Simulation summary

We ran r2SCAN+rVV10 on a neutral Bi atom on Ge's site in clean Ge(001)-2×1 (1.28 nm² cell) (remark: this method missed its lab check) and found that its E(layer 2) − E(layer 9) is -0.73 eV, its energy of the atom in the third layer between the dimer rows relative to the ninth layer is -0.51 eV, its E$_{seg}$(9→3), site below a dimer row, negative = favourable is -0.43 eV, its energy of the atom in the fourth layer between the dimer rows relative to the ninth layer is -0.43 eV, its fourth-layer segregation energy under a dimer row, referenced to the ninth layer, negative if favourable is -0.35 eV and its ΔE$_{seg}$ (L9 → L6), <0 favourable is -0.19 eV. We ran r2SCAN+rVV10 on a neutral S atom on C's site in diamond(001)-2×1-H (1.01 nm² cell) (remark: this method missed its lab check; a carrier lies partly on the slab's underside; its electronic state is in doubt; the dopant has lost some of that site's bonds) and found that its E(layer 2) − E(layer 9) is -5.23 eV and its E$_{seg}$(9→3), site below a dimer row, negative = favourable is -1.37 eV. When a neutral N atom on Si's site in clean Si(001)-2×1 terminated by a monolayer of Ge (2.36 nm² cell) is calculated with HSE06-D3(BJ)//r2SCAN+rVV10 (remark: r2SCAN+rVV10 missed its lab check; includes a rearrangement of the surface; its electronic state is in doubt), the E(layer 2) − E(layer 9) is -0.98 eV and the E$_{seg}$(9→3), site below a dimer row, negative = favourable is -1.10 eV. We ran HSE06-D3(BJ)//r2SCAN+rVV10 on a neutral Sb atom on Ge's site in clean Ge(001)-2×1, strained by −3.0% in its plane (1.20 nm² cell) (remark: r2SCAN+rVV10 missed its lab check; the reference has a trapped carrier, so it depends on that one's depth) and found that its E(layer 2) − E(layer 9) is -0.67 eV, its energy of the atom in the third layer between the dimer rows relative to the ninth layer is -0.50 eV, its E$_{seg}$(9→3), site below a dimer row, negative = favourable is -0.53 eV, its energy of the atom in the fourth layer between the dimer rows relative to the ninth layer is -0.45 eV, its fourth-layer segregation energy under a dimer row, referenced to the ninth layer, negative if favourable is -0.36 eV and its ΔE$_{seg}$ (L9 → L6), <0 favourable is -0.23 eV. When a neutral N atom on Si's site in clean Si(001)-(2×1) under −3.0% biaxial strain (2.22 nm² cell) is calculated with r2SCAN+rVV10 (remark: this method missed its lab check; includes a rearrangement of the surface; the dopant has lost some of that site's bonds), the E(layer 2) − E(layer 9) is -0.94 eV.